Calculated properties

GGA-PBE predicts that a sheet of CaH4ZnO4 (-0.5% biaxial strain in its plane) has a height between the outermost atoms of 4.141 Å, a shortest distance from H to its first shell of neighbours of 0.968 Å and a longest distance from H to its first shell of neighbours of 0.969 Å.

GGA-PBEsol gives a sheet of Ti4SeS7 (-1.5% uniaxial strain along a shortest lattice vector) a height between the outermost atoms of 3.066 Å.

GGA-PBE predicts that a sheet of cadmium selenide has a height between the outermost atoms of 0.297 Å, a lattice constant a of 4.424 Å and a mean distance from the Cd site to its 3 nearest neighbours of 2.571 Å.

r²SCAN gives a sheet of H2FeO2 (+0.5% biaxial strain in its plane) a height between the outermost atoms of 3.954 Å, a shortest distance from Fe to its first shell of neighbours of 2.131 Å and a longest distance from Fe to its first shell of neighbours of 2.131 Å.

GGA-PBE predicts that a sheet of AgP2BiS6 (on the lattice of AgP2BiSe6) has a height between the outermost atoms of 3.461 Å and a mean distance from the S site to its first shell of neighbours of 2.058 Å.

GGA-PBEsol gives a sheet of WReO6 (+1% biaxial strain in its plane) a height between the outermost atoms of 6.197 Å and a longest distance from O to its first shell of neighbours of 1.971 Å.

GGA-PBEsol predicts that a sheet of copper(II) oxide (on the lattice of SnO) (remark: doubtful) has a height between the outermost atoms of 0.561 Å.

GGA-PBE gives a sheet of molybdenum trisulphide (+1.5% uniaxial strain along a shortest lattice vector, other dimensions held) (remark: doubtful: the cell may not be fully relaxed) a height between the outermost atoms of 6.962 Å.

GGA-PBEsol gives a sheet of MgB2H8 a height between the outermost atoms of 5.660 Å, a lattice constant a of 4.454 Å and a mean distance from the B site to its 4 nearest neighbours of 1.222 Å.

r²SCAN gives a sheet of HSnPO3 (+2.25% uniaxial strain in its plane, at right angles to a shortest lattice vector, other dimensions held) a height between the outermost atoms of 4.685 Å, a shortest distance from Sn to its first shell of neighbours of 2.114 Å and a longest distance from Sn to its first shell of neighbours of 2.164 Å.

r²SCAN predicts that a sheet of H4MgCdO4 (+2% biaxial strain in its plane) has a height between the outermost atoms of 4.052 Å, a shortest distance from O to its first shell of neighbours of 0.962 Å and a longest distance from O to its first shell of neighbours of 0.962 Å.

GGA-PBEsol gives a sheet of NbO2 (-1.6% uniaxial strain along a shortest lattice vector) a height between the outermost atoms of 2.345 Å.

GGA-PBE gives a sheet of HfSSe a height between the outermost atoms of 3.016 Å, a lattice constant a of 3.724 Å and a mean distance from the Hf site to its 6 nearest neighbours of 2.628 Å.

GGA-PBEsol gives a sheet of H2CdO2 (-1% biaxial strain in its plane) a height between the outermost atoms of 4.162 Å, a shortest distance from Cd to its first shell of neighbours of 2.296 Å and a longest distance from Cd to its first shell of neighbours of 2.296 Å.

r²SCAN gives a sheet of magnesium tetrahydroaluminate (+0.5% biaxial strain in its plane) a height between the outermost atoms of 6.697 Å, a shortest distance from Al to its first shell of neighbours of 1.574 Å and a longest distance from Al to its first shell of neighbours of 1.624 Å.

GGA-PBEsol predicts that a sheet of GaS has a height between the outermost atoms of 4.618 Å and a lattice constant a of 3.563 Å.